Simulation summary

Calculations on randomly placed Mo atoms on Si sites in MoSi2 in I4/mmm (3.2 per 100 lattice sites, or 5% of the Si sites, begun with parallel moments) with PBEsol (remark: relaxed without spin) yield a mean absolute local magnetic moment of 0.00 μ_B and a largest local magnetic moment magnitude of 0.00 μ_B.
With HSE06 on r²SCAN geometries, we obtain for an O atom (bonded to 1 In and 2 Ga; 2.63 Å from the defect) (the lower in coupling of 2 such) at an O vacancy holding two H (charge 0; as two H on metals; the missing O was bonded to 3 Ga; nearest metals Ga at 1.9 Å, Ga at 2.3 Å, Ga at 2.4 Å, Ga at 2.9 Å and Ga at 3.0 Å) in amorphous In-Ga oxide (In:Ga = 1:2) (remark: such values missed their lab check; a learned potential made the glass) a NQCC C_Q for ¹⁷O of 4.09 MHz.
With LAK + Landauer transport, we obtain for Ti at the Σ11 (332)[1$\bar{1}$0] STGB of Al (fcc) (substitutional at Al site, 0.89 solute atoms/nm²) (remark: the same calculation in r2SCAN missed its lab check on pure metals' clean boundaries; may not be converged) a solute-induced increase in specific grain boundary resistance of 0.090 fΩ m², a resistance-area product of 0.470 fΩ m², an average reflection probability R of 39.0 % and a Landauer–Büttiker conductance per unit area of 0.8296 ×10¹⁵ S/m².
With r2SCAN, we obtain for silver incorporated on the zirconium sublattice ($\mathrm{Ag_{Zr}}$) in monoclinic zirconia (total spin moment of 1 μB in the -2 charge state and 0 μB in the -3 charge state) (remark: the host also self-traps holes; such values missed their lab check) an emission FWHM at 0 K for hole capture in charge state -3 of 0.41 eV.